Calculated properties

the gas-phase dissociation LaMe3 → LaMe2 + CH3 / ωB97M-V//ωB97X-D3(BJ) (remark: not checked against measurements) / bond dissociation energy D_0 2.82 eV
the gas-phase dissociation In(O)H → InH + O / ωB97M-V//ωB97X-D3(BJ) (remark: not checked against measurements) / bond dissociation energy D_0 3.24 eV
the gas-phase dissociation SiMe(SH) → Si(SH) + CH3 / B2GP-PLYP-D3(BJ)//ωB97X-D3(BJ) (remark: not checked against measurements) / bond dissociation energy D_0 3.00 eV
dissociation of ZnH(OH) into Zn(OH) and H in the gas phase / ωB97M-V//ωB97X-D3(BJ) (remark: not checked against measurements) / bond dissociation energy D_0 3.50 eV
reaction CF₃OCHF₂(g) → CHF₂O(g) + CF₃(g), parent molecule: difluoromethyl trifluoromethyl ether / CCSD(T)//ωB97X-D3(BJ) (remark: not checked against measurements) / bond dissociation energy D_0 4.51 eV
reaction RuF₂(OH)(g) → RuF₂(g) + OH(g) / PBE0-D3(BJ)//ωB97X-D3(BJ) (remark: not checked against measurements) / bond dissociation energy D_0 2.42 eV
dissociation of WHCl₅ into WHCl₄ and Cl in the gas phase / B2GP-PLYP-D3(BJ)//ωB97X-D3(BJ) (remark: not checked against measurements) / bond dissociation energy D_0 2.32 eV
vapor-phase Zn(NCO) splitting into one zinc atom and NCO / ωB97M-V//ωB97X-D3(BJ) (remark: not checked against measurements) / bond dissociation energy D_0 1.88 eV
reaction MnCl(CO)₃(g) → MnCl(CO)₂(g) + CO(g) / ωB97M-V//ωB97X-D3(BJ) (remark: not checked against measurements) / bond dissociation energy D_0 0.58 eV
dimer-to-monomer reaction (CuH)2 → CuH + CuH in the vapor phase / ωB97M-V//ωB97X-D3(BJ) (remark: not checked against measurements) / bond dissociation energy D_0 1.20 eV
dissociation of CaCl₂ into CaCl and Cl in the gas phase / r2SCAN-D4//ωB97X-D3(BJ) (remark: not checked against measurements) / bond dissociation energy D_0 4.98 eV
dissociation of AlHBr₂ into AlHBr and Br in the gas phase / r2SCAN-D4//ωB97X-D3(BJ) (remark: not checked against measurements) / bond dissociation energy D_0 4.26 eV